Task: estimate the transition-state theory on rev-vdW-DF2//r²SCAN+rVV10 result for HfCl4 adsorbed on a full inhibitor layer of benzotriazole (bound by benzotriazole + OH* → C6H4N3* + H2O; 2.1 per nm²), less one molecule per cell, on amorphous SiO₂ film surface with an areal OH density of 4.1/nm² (1.45 nm² cell) (remark: not checked against measurements; one patch of a glass that a learned potential made; the reference layer relaxed to a lower form; the slab has a lower form; with estimated vibrations).
Answer: Arrhenius activation energy of molecular desorption at 250 °C 1.14 eV, common logarithm of k_des in s⁻¹ for the molecularly adsorbed species leaving intact at 150 °C 3.5, common logarithm of k_des in s⁻¹ for the molecularly adsorbed species leaving intact at 250 °C 6.1 and common logarithm of k_des in s⁻¹ for the molecularly adsorbed species leaving intact at 350 °C 7.9